DFT results

substrate-free HfO2 film 6 cation layers thick, cut parallel to the (110) plane of the tetragonal P42/nmc crystal, indexed on a 3.6 × 3.6 × 5.2 Å cell, with 1 NH3 taken up on each face per 26 Å² cell / PBEsol on r²SCAN+rVV10 geometries (remark: not checked against measurements; the film left that phase as it relaxed, and what it became depends on the search; the bare film was held to its symmetry) / ΔE per adsorbed NH3 with respect to the clean film (negative when adsorption is favored): -2.597 eV
a free-standing (011) film of 8 cation layers cut from polar orthorhombic (Pca21) ZrO2, polar axis c, with 1 × (OH⁻ added on the positive face and H⁺ added on the negative face) per 38 Å² cell / LDA on r²SCAN+rVV10 geometries (remark: not checked against measurements; rough, as the bare film leaves this phase) / reaction energy relative to the bare film per pair of charges added to the surfaces, with uptake of H2O (negative if favorable): -1.078 eV
isolated slab with 8 metal-atom layers built from bulk ferroelectric Pca21 Hf0.5Zr0.5O2 in the (111) orientation, polar axis c, Hf and Zr in alternate planes, with 4 H2O taken up on each face per 45 Å² cell / r²SCAN+rVV10 (remark: this method missed its lab check; includes the effect of the field from its faces' net charge) / ΔE per adsorbed H2O with respect to the clean film (negative when adsorption is favored): -1.302 eV